Computed values

1. normal spinel magnesium indium sulfide: r2SCAN bulk modulus B 73 GPa
2. KBaFe3CoAs4 [Ccc2]: r2SCAN bulk modulus B 49 GPa